HfCuSiAs (No. 129) by r2SCAN -> ρ_calc 9.03 g/cm³, decomposition energy (negative if stable) 12 meV/atom, cohesive energy Ec 5.04 eV atom⁻¹, DOS at EF 0.15 per eV per atom